Calculated properties

r2SCAN+rVV10 predicts that a 2 QL α-In2Se3 film (octahedral sides in, tetrahedral sides out) sheared from AbBcA BaCcB to AbBcA CbAaC stacking order (stacking listed bottom to top, anions in uppercase) (remark: not checked against measurements) has a magnitude of the electrostatic potential step across a lone α-In2Se3 layer on this lattice of 1.364 V, a C11 (2D, monolayer) of 75.8 N/m and a C12 (2D, monolayer) of 30.2 N/m.